- gamma-CMo, at 12 GPa: MS2 average DOS within approximately ±0.2 eV of the Fermi level 0.193 states/eV per atom, average electron speed at the Fermi level 5.827 10⁵ m/s, intraband plasma frequency ω_p (isotropic average) 4.219 eV, Drude plasma frequency for light polarized in the basal plane 4.365 eV, c-axis Drude plasma frequency 3.911 eV, direction-averaged resistivity scaling figure of merit (ρ_0λ) 16.96 10⁻¹⁶ Ω m²
- Mo2NbW (P2/m): DFT (r2SCAN) average DOS within approximately ±0.2 eV of the Fermi level 0.420 states/eV per atom, average electron speed at the Fermi level 7.961 10⁵ m/s
- CoGeNiSi (Pmn21): DFT (PBEsol) average DOS within approximately ±0.2 eV of the Fermi level 0.348 states/eV per atom
- PbS4SiZn (R3m), at 6 GPa: PBE+D3(BJ) average DOS within approximately ±0.2 eV of the Fermi level 0.278 states/eV per atom